crystal  case  theory  remark  result
amorphous SiO₂ (OH/Si = 1/6, modeled as Si₃₆O₇₅H₆)  reaction Si-OH + HBr → Si-Br + H2O of one molecule with one Si-OH bond, lowest among the bonds of this kind examined  r2SCAN+rVV10  this method missed its lab check on reaction energies; the glass is a bond-switching model  ΔE_rxn (vs. free molecule + empty glass, by-product removed to the gas phase, negative = favourable) 0.18 eV
reaction Cu(hfac)(cod)* → Cu(CF3C(O)CC(CF3)O)(cod)* + H* on Al/Cu-terminated θ-CuAl2(101)  cod: 1,5-cyclooctadiene, hfac: hexafluoroacetylacetonate  rev-vdW-DF2  this method puts whole depositions too far uphill  reaction energy for separately adsorbed reactants and products 0.75 eV
Ge(110) surface with each topmost Ge atom bonded to one H atom  etch step (*Ge)(*GeH)GeCl2 → the surface without it + GeCl2(g) (GeCl2 leaving; once the site has reacted with 1 HCl), simulation box with 1.36 nm² in-plane area  HSE06-D3(BJ)//r2SCAN+rVV10  r2SCAN+rVV10 missed its lab check on desorption  energy change on reaction to the separated products 1.14 eV; E_des of the gaseous product 0.68 eV
surface reaction SiH₃F* → SiH₃* + F* over ZrSi₂(021), Si-terminated, axes c < a < b  -  optB88-vdW//rev-vdW-DF2  not checked against measurements  reaction energy for separately adsorbed reactants and products -0.99 eV